Computed values

* Ra2CoMoO6 in Fm-3m: r2SCAN+U Bader volume averaged over Ra sites 23.4 Å^3, Bader volume averaged over Co sites 9.6 Å^3, Bader volume averaged over Mo sites 8.4 Å^3, Bader volume averaged over O sites 12.4 Å^3
* orthorhombic Y2MgRh2 in Immm, orthorhombic: r²SCAN Bader volume averaged over Y sites 16.4 Å^3, Bader volume averaged over Mg sites 7.4 Å^3, Bader volume averaged over Rh sites 31.9 Å^3
* monoclinic RbK3In2I6 in C2/m, monoclinic: r2SCAN+rVV10 Bader volume averaged over Rb sites 29.6 Å^3, Bader volume averaged over K sites 22.9 Å^3, Bader volume averaged over In sites 33.8 Å^3, Bader volume averaged over I sites 59.1 Å^3
* monoclinic Ca4Au5Si3 in Cm, monoclinic: r²SCAN Bader volume averaged over Ca sites 13.3 Å^3, Bader volume averaged over Au sites 27.2 Å^3, Bader volume averaged over Si sites 19.4 Å^3
* Co5(HPO4)2(PO4)2·4H2O in C2/c: r2SCAN+U Bader volume averaged over Co sites 9.6 Å^3, Bader volume averaged over H sites 1.4 Å^3, Bader volume averaged over P sites 2.8 Å^3, Bader volume averaged over O sites 14.1 Å^3
* cubic Ti6PdGe in Pm-3, cubic: r²SCAN Bader volume averaged over Ti sites 13.1 Å^3, Bader volume averaged over Pd sites 25.4 Å^3, Bader volume averaged over Ge sites 23.9 Å^3
* triclinic KNaS2O7 in P-1, triclinic: r²SCAN Bader volume averaged over K sites 19.8 Å^3, Bader volume averaged over Na sites 8.5 Å^3, Bader volume averaged over S sites 3.8 Å^3, Bader volume averaged over O sites 16.7 Å^3
* monoclinic MnPd8Te2 in C2/m, monoclinic: r²SCAN Bader volume averaged over Mn sites 11.3 Å^3, Bader volume averaged over Pd sites 16.6 Å^3, Bader volume averaged over Te sites 20.4 Å^3
* orthorhombic ZrBi3 in Cmcm, orthorhombic: r2SCAN+rVV10 Bader volume averaged over Zr sites 17.0 Å^3, Bader volume averaged over Bi sites 31.4 Å^3
* monoclinic Ca2AuZn in P21/m, monoclinic: r²SCAN Bader volume averaged over Ca sites 15.9 Å^3, Bader volume averaged over Au sites 39.7 Å^3, Bader volume averaged over Zn sites 31.2 Å^3
* BaCu2Au9 in I41/amd: r²SCAN Bader volume averaged over Ba sites 24.3 Å^3, Bader volume averaged over Cu sites 11.8 Å^3, Bader volume averaged over Au sites 19.9 Å^3
* tetragonal V2Fe4GeSi in P4/mmm, tetragonal: r²SCAN Bader volume averaged over V sites 9.4 Å^3, Bader volume averaged over Fe sites 11.6 Å^3, Bader volume averaged over Ge sites 14.0 Å^3, Bader volume averaged over Si sites 12.9 Å^3
* Hf2TiSe4 in C2/m: r²SCAN Bader volume averaged over Hf sites 14.0 Å^3, Bader volume averaged over Ti sites 11.6 Å^3, Bader volume averaged over Se sites 27.9 Å^3
* TbH2Br in R-3m: r2SCAN+rVV10 Bader volume averaged over Tb sites 15.1 Å^3, Bader volume averaged over H sites 7.6 Å^3, Bader volume averaged over Br sites 32.4 Å^3
* FrLi2At3 in Cmcm: r2SCAN+rVV10 Bader volume averaged over Fr sites 48.6 Å^3, Bader volume averaged over Li sites 4.1 Å^3, Bader volume averaged over At sites 63.2 Å^3
* trigonal K3LiCr2O8 in P-3m1, trigonal: r²SCAN Bader volume averaged over K sites 18.3 Å^3, Bader volume averaged over Li sites 3.4 Å^3, Bader volume averaged over Cr sites 7.0 Å^3, Bader volume averaged over O sites 16.6 Å^3